First-principles data

InGaZnO₄ (amorphous, low density, 5.53 g/cm³), Ga atom (bonded to 4 O at 1.80 to 1.91 Å) (the higher in coupling of 2 such), defect-free, melt-quenched sample 5 by r²SCAN with semicore states (remark: such values missed their lab check; a learned potential made the glass) → gallium-71 quadrupolar coupling C_Q 21.3 MHz
gaseous WO2(OH)2, name: dihydroxodioxotungsten by ωB97X-D3(BJ) → zero-point vibrational energy 0.902 eV, min. harmonic vib. freq. 210 cm^-1, largest harmonic wavenumber 3917 cm^-1
cation-terminated In₀.₅Ga₀.₅As(001)/Al₂O₃ heterostructure, As atom (bonded to 2 Ga at 2.43 to 2.52 Å and 2 In at 2.64 to 2.66 Å; 4.0 Å from the defect's centre; 4.9 Å into the In0.5Ga0.5As from the interface) at an As vacancy (charge +1; 4.8 Å into the In0.5Ga0.5As from the interface) in a stack by PBEsol ΔSCF on HSE06 geometries (remark: atoms' shifts narrowly missed their lab check; one small model of the interface; the alloy is an ordered stand-in) → As 3d BE shift (reference: mean line position inside defect-free In₀.₅Ga₀.₅As) 0.33 eV, As 3d binding energy shift due to initial-state effects, relative to the line averaged over the In₀.₅Ga₀.₅As interior before the defect is introduced 0.37 eV, contribution of final-state effects to the arsenic 3d XPS peak shift from the mean position inside the In₀.₅Ga₀.₅As without the defect -0.04 eV
adsorbed C₂H₆ on the Si-terminated (011) facet of PtSi (axes chosen so that b < a < c) by rev-vdW-DF2 (remark: this method missed its lab check) → binding energy to the surface (negative if bound) -0.24 eV, ΔE_f [CH₄(g)/H₂(g) reference] 0.48 eV
surface reaction CH(ads) + O(ads) → OH(ads) + C(ads) on Ru(101̄5) by RPBE//rev-vdW-DF2 → E_act vs. separately adsorbed reactants 1.25 eV
tetragonal P42/nmc ZrO₂, coherent with the (111) plane of the polar phase at +3% biaxial strain, in its own most stable orientation by DFT-LDA (remark: not checked against measurements) → mean electronic dielectric constant 5.52
Co/Si-terminated CoSi₂(110) bearing a Me-amd adlayer, 1.21 nm² cell, Me-amd: N,N'-dimethylacetamidinate by RPBE//rev-vdW-DF2 (remark: not checked against measurements) → ΔE_f per adsorbate at θ = 0.8 nm⁻² (ref. CH₄(g), NH₃(g), H₂(g)) 4.65 eV, ΔE_f per adsorbate at θ = 1.6 nm⁻² (ref. CH₄(g), NH₃(g), H₂(g)) 4.86 eV, ΔE_f per adsorbate at θ = 2.5 nm⁻² (ref. CH₄(g), NH₃(g), H₂(g)) 5.08 eV, ΔE_f per adsorbate at θ = 3.3 nm⁻² (ref. CH₄(g), NH₃(g), H₂(g)) 5.49 eV
3C-silicon carbide (F4̄3m), interstitial Cr (Crᵢ) by r2SCAN meta-GGA → net atomic charge of Cr from Bader analysis, defect charge state +3 1.09 e, net atomic charge of Cr from Bader analysis, defect charge state +2 0.93 e, net atomic charge of Cr from Bader analysis, defect charge state +1 0.77 e
the transition state of the gas-phase ligand exchange Co(CH2CHCH2)(CO)3 + SiH2Cl2 → CoCl(CO)3 + SiH2ClCH2CHCH2, singlet path by ωB97X-D3(BJ) → incipient Si–C bond distance 1.91 Å, MBO(Si···C) for the bond being formed 0.97
isolated system of one neutral cobalt atom and one neutral copper atom, collision: head-on, energy: CM frame, electronic state: lowest found by scalar-relativistic PBE0 (remark: not checked against measurements) → distance of closest approach r_0 at E = 1 eV 1.729 Å, distance of closest approach r_0 at E = 3 eV 1.618 Å, distance of closest approach r_0 at E = 10 eV 1.424 Å, distance of closest approach r_0 at E = 30 eV 1.199 Å, distance of closest approach r_0 at E = 100 eV 0.954 Å, distance of closest approach r_0 at E = 300 eV 0.735 Å
amorphous In-Ga oxide (In:Ga = 1:2), O atom (bonded to 1 In and 2 Ga; 3.05 Å from the defect) at an O vacancy (charge +2; the missing O was bonded to 2 In and 1 Ga; nearest metals Ga at 2.1 Å, In at 2.4 Å, In at 2.7 Å, Ga at 3.0 Å and Ga at 3.4 Å) by r2SCAN meta-GGA (remark: such values missed their lab check; a learned potential made the glass) → ¹⁷O quadrupole coupling constant (C_Q) 6.12 MHz, η_Q 0.81
a-GeS₂, reaction Ge-S + H2O → Ge-OH + H-S of one molecule with one Ge-S bond, single site chosen for a low-energy TS and product: bond length 2.14 Å, Ge under attack bound to 3 S, departing S bound to 2 Ge with a bond angle of 100° by r²SCAN on r²SCAN+rVV10 geometries (remark: the same calculation in r2SCAN+rVV10 missed its lab check on reaction energies; a learned potential made the glass; the attacked bond doesn't fully break) → energy of reaction from the separated gas molecule and glass, negative when energetically favored -0.65 eV
SiHN(C(CH₃)(NCH(CH₃)₂))(CH(CH₃)₂)* → iPr-amd* + SiH* on the Si-terminated NiSi₂(111) surface, iPr-amd: N,N'-diisopropylacetamidinate by rev-vdW-DF2 (remark: not checked against measurements) → reaction energy with each species adsorbed separately -0.08 eV
WCl* → W* + Cl* on Si-terminated tetragonal WSi₂(112) by harmonic transition-state theory on RPBE//rev-vdW-DF2 → lg(k_fwd/s⁻¹) at 200 °C -3.5, lg(k_fwd/s⁻¹) at 300 °C -0.7, lg(k_fwd/s⁻¹) at 400 °C 1.2, log₁₀(k_−1/s⁻¹), reverse step, per site with θ = 1 for each reacting adsorbate, T = 300 °C 8.2
SF₆ on amorphous SiO₂ with 4.1 OH/nm², molecularly adsorbed at 0.69 per nm² by RPBE-D3//r²SCAN+rVV10 (remark: the same calculation in r2SCAN+rVV10 missed its lab check; one small patch, and a learned potential made the glass; the surface is metastable, as it has a lower form) → ΔE_ads (negative means binding) -0.33 eV
zinc blende AlN with Si on 6.25% of the cation sites and compensating vacancies on 2.08% of the cation sites, stress-free, one quasi-random Al44Si3N48 cell by r2SCAN meta-GGA (remark: not checked against measurements) → unit-cell edge length a 4.359 Å